First-principles data

compound; symmetry; method; ΔEf [eV per atom]
AsIn2N; Pm; PET-OMat-S (machine-learned potential); 0.08